Computed values

GGA-PBEsol run on half-Heusler NaCdAs finished: longitudinal acoustic velocity (polycrystalline average) = 3.956 km/s, transverse acoustic velocity vT in polycrystalline form = 2.251 km/s, elastic-constant Debye temperature TD = 262.1 K
GGA-PBEsol run on Rh4Ni3PtGe4 in P-43m finished: longitudinal acoustic velocity (polycrystalline average) = 5.167 km/s, transverse acoustic velocity vT in polycrystalline form = 2.402 km/s, elastic-constant Debye temperature TD = 329.6 K